DFT results

| Compound | System | Method | Remark | Quadrupole coupling C_Q of ¹⁷O [MHz] |
|---|---|---|---|---|
| low-density amorphous InGaZnO₄ (5.24 g/cm³) | O atom (bonded to 1 In and 2 Zn; 3.47 Å from the defect) at interstitial H (charge +1; as a hydroxyl; nearest metals Zn at 2.4 Å, In at 2.5 Å, In at 2.7 Å, In at 2.7 Å and Zn at 3.6 Å) | LAK on r2SCAN geometries | such values missed their lab check; a learned potential made the glass | 4.93 |